DFT results

When Cs4K2CuSi2O8 [P42/mnm] is calculated with r²SCAN, the vibrational free energy (50 K) is 56 meV/atom, the vibrational free energy (100 K) is 52 meV/atom, the vibrational free energy (200 K) is 34 meV/atom, the vibrational free energy (298 K) is 8 meV/atom, the vibrational free energy (600 K) is -110 meV/atom and the vibrational free energy (1000 K) is -322 meV/atom.